{"compound": "ScLi3F2Cl4", "space_group": "I4/mmm", "method": "r2SCAN", "density ρ [g/cm^3]": 1.629, "average nearest-neighbour interatomic distance [Å]": 2.164, "lattice parameter a [Å]": 8.284, "unit-cell parameter c [Å]": 7.293, "average first-shell bond length around the Li site [Å]": 2.287}